DFT results

r²SCAN run on copper zinc oxide Cu2ZnO4 (Pbcm, No. 57) finished: per-atom electron population of the occupied Cu(3d) states = 9.0, mean energy of the filled copper 3d states measured from the valence band edge = -2.99 eV, per-atom electron population of the occupied Zn(3d) states = 9.9, mean energy of the filled zinc 3d states measured from the valence band edge = -4.77 eV, per-atom electron population of the occupied O(2p) states = 5.0, mean energy of the filled oxygen 2p states measured from the valence band edge = -3.29 eV
HSE06 run on SrCaCu2O4 (Amm2) finished: calculated band gap = 3.29 eV
HSE06 run on C8H8O2 (P-1, No. 2) finished: calculated band gap = 4.06 eV
r²SCAN+rVV10 run on Pu2H2IBr3 (P3m1) finished: volume = 24.5 Å3/atom
r²SCAN run on Sr-Y-Zn compound SrYZn4 (P6/mmm, No. 191) finished: shortest Zn–Zn bond length = 2.62 Å, dNN(Y–Zn) = 3.01 Å, dNN(Sr–Zn) = 3.47 Å
r²SCAN run on scandium rhodium phosphide ScRh6P4 (P-6, No. 174) finished: avg. Im ε_inter for λ from 800 to 2500 nm = 27
r²SCAN+U shifted to the HSE06 gap run on Fe4O4(AsO4)3 (P-43m, No. 215) finished: refractive index in the long-wavelength limit = 2.23, optical dielectric constant = 4.97, refractive index at 589 nm = 2.40, direct absorption onset at α = 1 μm⁻¹ = 1.58 eV, calculated optical absorption onset relative to Eg = 0.01 eV, direct absorption onset at α = 10 μm⁻¹ = 1.59 eV
r²SCAN run on Pd-Ag compound Pd5Ag6 (C2/m, No. 12) finished: resistivity–mean free path product along the worst axis = 19.3 ×10⁻¹⁶ Ω m²